{"formula": "a-InGaO (In:Ga = 1:2)", "case": "Ga atom (bonded to 4 O; 3.04 Å from the defect) at an O vacancy holding two H (charge +2; as one H on metal and a hydroxyl; the missing O was bonded to 1 In and 2 Ga; nearest metals Ga at 1.9 Å, In at 2.2 Å, Ga at 2.5 Å, Ga at 2.8 Å and Ga at 3.6 Å)", "xc": "r2SCAN", "remark": "not checked against measurements; a learned potential made the glass; without the cell's charged background, about 0.2 eV higher per unit of positive charge; with the core hole its sign may differ", "Ga 1s binding energy shift without final-state effects, relative to the Ga average in the defect-free film [eV]": 0.03, "initial-state contribution to the Ga 1s binding energy shift, referenced to the same atom with no defect present [eV]": 0.02}